Compound	Symmetry	Case	Functional	Remark	Result
Li3Mo2AlO6	C2/m	(100) surface, 13.5 Å film	DFT (LDA)	-	DOS within ~0.2 eV of E$_{F}$ 0.248 states/eV per atom
TiHf$_{2}$N$_{3}$(001)	I4/mmm	20.2-Å-thick slab	DFT-PBE	-	DOS within ~0.2 eV of E$_{F}$ 0.363 states/eV per atom
MnLiAs(100)	P4/nmm	5.7-Å-thick slab	DFT-PBEsol	not the ground state; doubtful	DOS within ~0.2 eV of E$_{F}$ 0.420 states/eV per atom; DOS spin polarization near E$_{F}$ 13.26 %
SnHfSe$_{3}$Te	Cm	two-dimensional crystal, 1-layer slab	PBE+D3(BJ)	-	DOS within ~0.2 eV of E$_{F}$ 0.187 states/eV per atom
Al$_{2}$NP(10$\bar{1}$0)	R$\bar{3}$m	5.5-Å-thick slab	DFT-r2SCAN	doubtful: the k-mesh, or the interpolation on it, may be too coarse	DOS within ~0.2 eV of E$_{F}$ 0.209 states/eV per atom
Mo$_{5}$W$_{2}$	C2/m	-	DFT-PBEsol	-	DOS within ~0.2 eV of E$_{F}$ 0.572 states/eV per atom
Heusler AlFe$_{2}$Cr(110)	-	7.9-Å-thick slab	DFT-PBEsol	doubtful	DOS within ~0.2 eV of E$_{F}$ 0.929 states/eV per atom; DOS spin polarization near E$_{F}$ -43.08 %; maximum local spin moment 1.650 μ_B
Ta$_{2}$N (ditantalum nitride)	P$\bar{3}$m1	(10$\bar{1}$0) slab, 10.8-Å-thick slab	DFT-r2SCAN	-	DOS within ~0.2 eV of E$_{F}$ 0.563 states/eV per atom